DFT results

Hf2GaAl3 (#166) was studied in DFT-r2SCAN, where its electronic density of states near the Fermi level (within about 0.2 eV) equals 0.301 states/eV per atom. Within DFT-HSE06, Ta2AlC MAX phase (+2.4% biaxial (10-10) strain at constant perpendicular cell length) is found to have an electronic density of states near the Fermi level (within about 0.2 eV) of 0.303 states/eV per atom, a strain energy E_s of 24.14 meV/atom and a mean biaxial stress (tension positive) of 10.57 GPa. InGaN2 (#122) was studied in DFT (LDA) (remark: doubtful: it includes the strain energy of another functional's geometry), where its formation energy equals -0.6 eV atom⁻¹. Within HSE06+BSE, LiCa2AgBr6 (#146) (+4.5% uniaxial strain parallel to [1-100]) is found to have a binding energy of the first direct exciton of 0.835 eV, a first bright exciton energy E_X of 3.801 eV and a n_BSE(589 nm) of 2.005.